Computed values

Compound	Space group	System	Theory	Remark	NQCC of ¹¹⁵In [MHz]
InGaZnO4	P2/m	N on O's site next to Si on Ga's site, Ga and Zn ordered in rows, charge +1, spin 1/2, on the O site with 2 Ga and 2 Zn at a mean 2.03 Å, about C1 symmetry, nucleus: In with 6 O at 2.13 to 2.28 Å, 3.26 Å from the atom with the most spin	DD-PBE0 on HSE06 geometries	the sign means little, as η is near 1	169